Calculated properties

We ran hybrid DFT (HSE06) on AlMg2NaS4 (I-42m, No. 121) and found that its m_e* is 0.28 m_e.

We ran DFT-LDA on Sn2Pb3SeTe4 (Imm2, No. 44) (remark: doubtful: the gap is so narrow that the bands may be inverted) and found that its m_e* is 0.12 m_e.

We ran rVV10 on PtSnS2Se2 (Cm, No. 8) (remark: doubtful: the gap is so narrow that the bands may be inverted) and found that its m_e* is 0.34 m_e.

We ran r2SCAN+D3(BJ) on a sheet of CdAt2 (R-3m) (1 layer) and found that its m_e* is 0.41 m_e.